Calculations on CS14 in R-3m (at 3 GPa) with BEEF-vdW (remark: without LO-TO splitting) yield an ω_max(Γ) of 1521 1/cm.